- La4Zn3In5 in Pm: DFT-r2SCAN mean Bader basin volume (La) 24.8 Å³, mean Bader basin volume (Zn) 22.6 Å³, mean Bader basin volume (In) 30.1 Å³
- U2AsN2 in P-3m1: DFT-r2SCAN mean Bader basin volume (U) 17.9 Å³, mean Bader basin volume (As) 25.7 Å³, mean Bader basin volume (N) 12.7 Å³
- CaPd4In3 in P4/mmm: DFT-r2SCAN mean Bader basin volume (Ca) 12.1 Å³, mean Bader basin volume (Pd) 20.3 Å³, mean Bader basin volume (In) 17.6 Å³
- FeSi2 in C2/m: DFT-r2SCAN mean Bader basin volume (Fe) 11.8 Å³, mean Bader basin volume (Si) 12.2 Å³
- Hf-Ir-Pt compound HfIrPt in Cmcm: DFT-r2SCAN mean Bader basin volume (Hf) 11.7 Å³, mean Bader basin volume (Ir) 19.7 Å³, mean Bader basin volume (Pt) 17.7 Å³
- BaZn2(BO3)2 in P-1: DFT-r2SCAN mean Bader basin volume (Ba) 24.6 Å³, mean Bader basin volume (Zn) 11.3 Å³, mean Bader basin volume (B) 1.6 Å³, mean Bader basin volume (O) 16.2 Å³
- Sc-Tc-Be compound ScTc2Be9 in P6_3/mmc: DFT-r2SCAN mean Bader basin volume (Sc) 10.2 Å³, mean Bader basin volume (Tc) 21.8 Å³, mean Bader basin volume (Be) 6.1 Å³
- Mn-Rh-Ir compound MnRhIr2 in I-4m2: DFT-r2SCAN mean Bader basin volume (Mn) 9.3 Å³, mean Bader basin volume (Rh) 14.0 Å³, mean Bader basin volume (Ir) 16.1 Å³
- RaWF6 (radium tungsten fluoride) in C2/m: r²SCAN+U mean Bader basin volume (Ra) 26.8 Å³, mean Bader basin volume (W) 11.6 Å³, mean Bader basin volume (F) 14.8 Å³
- Pt-Cu-Au compound PtCu8Au2 in Immm: DFT-r2SCAN mean Bader basin volume (Pt) 17.6 Å³, mean Bader basin volume (Cu) 11.4 Å³, mean Bader basin volume (Au) 20.2 Å³
- Ca2PdScO6 (calcium palladium scandium oxide) in P2_1/c: DFT-r2SCAN mean Bader basin volume (Ca) 11.5 Å³, mean Bader basin volume (Pd) 10.2 Å³, mean Bader basin volume (Sc) 8.1 Å³, mean Bader basin volume (O) 12.9 Å³
- C6H8F5NS in P-1: r²SCAN+rVV10 mean Bader basin volume (C) 10.2 Å³, mean Bader basin volume (H) 5.5 Å³, mean Bader basin volume (N) 14.2 Å³, mean Bader basin volume (S) 8.9 Å³, mean Bader basin volume (F) 15.1 Å³
- BaPt3P3 (barium platinum phosphide) in Pm-3n: DFT-r2SCAN mean Bader basin volume (Ba) 26.1 Å³, mean Bader basin volume (Pt) 22.7 Å³, mean Bader basin volume (P) 16.7 Å³
- OsRb2Br5Cl in I4mm: r²SCAN+rVV10 mean Bader basin volume (Rb) 27.6 Å³, mean Bader basin volume (Os) 15.1 Å³, mean Bader basin volume (Br) 34.5 Å³, mean Bader basin volume (Cl) 30.1 Å³
- Mg2ZrZn in P4mm: DFT-r2SCAN mean Bader basin volume (Mg) 13.2 Å³, mean Bader basin volume (Zr) 27.1 Å³, mean Bader basin volume (Zn) 27.0 Å³
- Co2Rh3Pt3 in Pmmm: DFT-r2SCAN mean Bader basin volume (Co) 9.9 Å³, mean Bader basin volume (Rh) 14.1 Å³, mean Bader basin volume (Pt) 16.3 Å³